DFT results

At the r2SCAN+SOC level, the (010) orthorhombic Mg4La2PtAg surface (Amm2, no. 38) (6.6 Å thick film) shows a density of states within about 0.2 eV of the Fermi level of 0.658 states/eV per atom.
At the r2SCAN+SOC level, neutral Cu_Se (site 2 of 2) in triclinic Cu2ZnSiSSe3 (P1, no. 1) (vs. pure elements, 40 atoms/cell) (remark: doubtful: it includes the strain energy of another functional's geometry) shows a formation energy of 3.42 eV.
According to PET-MAD-S 1.6 (machine-learned potential), a neutral N interstitial in Sc5BiTe4 (Immm) (30-atom cell, from the pure elements) has a formation energy of -1.76 eV.
According to PBEsol, Bi substituting for Sn in Cu2CdSnS2Se2 (Fmm2) (1 in 4) (remark: doubtful) has a net spin moment of the cell of 0.275 μB and a largest spin moment on one atom of 0.029 μB.